{"formula": "Cd4 Hg1 S4 Se1", "sg": "Cm", "case": "(010) face, 8.3 Å thick film", "xc": "r2SCAN+rVV10", "E_vac − E_CBM [eV]": 4.37}
{"formula": "C7 Si5", "sg": "Pmm2", "case": "neutral Si-on-C antisite defect (site 6 of 7), 48-atom simulation cell", "xc": "LDA", "density of states within about 0.4 eV of the Fermi energy [states/eV per atom]": 0.110}
{"formula": "Al3 Ir1", "sg": "P6_3/mmc", "xc": "LDA", "density of states within about 0.4 eV of the Fermi energy [states/eV per atom]": 0.226}
{"formula": "Au1 La1 Pd2", "sg": "Pmma", "xc": "GGA-PBEsol", "bulk modulus B [GPa]": 112}
{"formula": "As1 Mn1 Se1", "sg": "P2_1/c", "xc": "GGA-PBEsol", "length of lattice vector a [Å]": 5.997, "lattice constant b [Å]": 5.952, "cell length c [Å]": 6.007, "mass density [g/cc]": 7.282, "average nearest-neighbor distance ⟨dNN⟩ [Å]": 2.345, "conventional unit cell angle β [degrees]": 117.3}
{"formula": "Al1 Cu1 Ni2", "sg": "I-4m2", "case": "(100) face, 7.1 Å thick film", "xc": "GGA-PBEsol", "density of states within about 0.2 eV of the Fermi energy [states/eV per atom]": 0.742}
{"formula": "Zr5Ga2Sb", "sg": "Fmmm", "case": "neutral Ga-on-Zr antisite (11-fold site), 32-atom cell", "xc": "AM05", "density of states within about 0.4 eV of the Fermi energy [states/eV per atom]": 1.032}
{"formula": "CaTi2O4-type magnesium aluminate", "case": "Ni substituting for Mg, 1 in every 6 substituted", "xc": "HSE06", "remark": "doubtful: the cells may differ in a second way, such as a distortion that only some of them made, so their differences needn't come from the stated change", "mean dopant-site bond length (CN = 6) [Å]": 2.128}
{"formula": "Co2 Ni5 Pd4", "sg": "C2/m", "xc": "EAM (force field)", "bulk modulus B [GPa]": 158}
{"formula": "Cs2CaCdI6", "sg": "P-3m1", "case": "(10-10) surface, 7.1 Å film", "xc": "LDA", "E_vac − E_VBM [eV]": 5.69}
{"formula": "Au1 Ca3 Ge2 Sn3", "sg": "P31m", "case": "neutral Ge-site vacancy, 27-atom simulation cell", "xc": "HSE06", "density of states within about 0.4 eV of the Fermi energy [states/eV per atom]": 0.314}
{"formula": "C5 Hf2 Mo1 Ti2", "sg": "R-3m", "case": "Sc substituting for Hf, 1 in every 8 substituted", "xc": "r2SCAN+SOC", "density of states within about 0.4 eV of the Fermi energy [states/eV per atom]": 0.213}
{"formula": "Mn2Ge", "sg": "I4/mmm", "xc": "PBEsol+DMFT", "calculated energy gap [eV]": 0.00}
{"formula": "K1 Rb3 Sn2 Zn2", "sg": "Pm", "case": "Cs substituting for Rb (site 3 of 3), 1 in every 12 substituted", "xc": "PET-OMat-S+D3(BJ) (machine-learned potential)", "energy of substitution [eV]": -0.01}
{"formula": "Bi1 Co1 Sb1 Y6", "sg": "P-6", "xc": "PET-OMat-S (machine-learned potential)", "isotropic shear modulus μ (Hill approximation) [GPa]": 28.41, "aggregate Young's modulus Y (VRH) [GPa]": 73.01, "maximum zone-centre vibrational frequency of the computational cell [cm⁻¹]": 168.8, "E_mix (ref. Y6CoBi2 and Y6CoSb2, both P-62m) [meV/atom]": 0.187, "Poisson's ratio νH in the Hill approximation": 0.285, "longitudinal sound velocity vl (polycrystalline) [km s⁻¹]": 3.894}
{"formula": "MnFe6Ga", "sg": "P-6m2", "xc": "PBEsol+DMFT", "highest long-lived on-site d-electron moment in the paramagnetic (PM) phase [Bohr magnetons]": 0.917, "max. instantaneous d moment [Bohr magnetons]": 2.336}
{"formula": "Ag1 In1 Pd2 Sc4", "sg": "R-3m", "case": "(10-10) face, 4.1 Å thick film", "xc": "r²SCAN", "workfunction [eV]": 3.32}
{"formula": "Se6 Sn1 Ta1 Ti1", "sg": "P3m1", "case": "I substituting for Se (site 6 of 6), 1 in every 24 substituted", "xc": "PET-MAD-S 1.6 (machine-learned potential)", "remark": "doubtful: it includes the strain energy of another functional's geometry", "energy of substitution [eV]": -0.17}
{"formula": "Al5 Co1", "sg": "P-3m1", "case": "(11-20) face, 8.4 Å thick film", "xc": "LDA", "workfunction [eV]": 4.18}
{"formula": "Ca1 Hf2 Ir2", "sg": "I4/mmm", "case": "(100) face, 4.4 Å thick film", "xc": "HSE06", "calculated energy gap [eV]": 0.00}
{"formula": "Cu4 Hf3 Si2", "sg": "P-62m", "case": "Ag substituting for Cu (12-fold site), 1 in every 12 substituted", "xc": "GGA-PBEsol", "energy of substitution [eV]": 0.55}
{"formula": "D019 titanium trialuminide", "case": "neutral Al-on-Ti antisite defect, 48-atom simulation cell", "xc": "GGA-PBEsol", "density of states within about 0.4 eV of the Fermi energy [states/eV per atom]": 0.543}
{"formula": "M-YTaO4", "sg": "C2/c", "case": "Sn substituting for Ta, 1 in 4", "xc": "LDA", "total spin moment per cell [Bohr magnetons]": 1, "largest local spin magnetic moment μ_spin [Bohr magnetons]": 0.192}
{"formula": "C1 Co1 Zr1", "sg": "P-62m", "case": "neutral C-site vacancy (9-fold site), 27-atom supercell, referenced to the pure elements", "xc": "GGA-PBEsol", "formation energy E_f [eV]": 1.55}
{"formula": "BaIn4Bi2", "sg": "P42/mnm", "xc": "HSE06", "density of states within about 0.4 eV of the Fermi energy [states/eV per atom]": 0.374}
{"formula": "Cd2 S3 Se1 Zn2", "sg": "Pmm2", "xc": "HSE06", "volume per atom [Å³ per atom]": 23.4}
{"formula": "cubic lithium sulfide", "case": "(110) face, 16.0 Å thick film", "xc": "GGA-PBEsol", "E_surf [J m-2]": 0.57}
{"formula": "V3Ru", "sg": "Cmcm", "case": "(001) surface, 6.3 Å film", "xc": "r²SCAN", "E_surf [J m-2]": 3.12}
{"formula": "Pt5 W1", "sg": "R32", "case": "neutral W-site vacancy, 24-atom simulation cell", "xc": "LAK", "density of states within about 0.4 eV of the Fermi energy [states/eV per atom]": 0.835}
{"formula": "Cd4 Hf1 O12 Sn3", "sg": "P-1", "xc": "r²SCAN", "volume per atom [Å³ per atom]": 12.3}
{"formula": "Ta1 Ti1 W2", "sg": "Imm2", "case": "(010) face, 6.8 Å thick film", "xc": "HSE06", "calculated energy gap [eV]": 0.00}
{"formula": "Co3 Ni2 Pt3", "sg": "Immm", "case": "(100) face, 7.3 Å thick film", "xc": "HSE06", "workfunction [eV]": 4.62}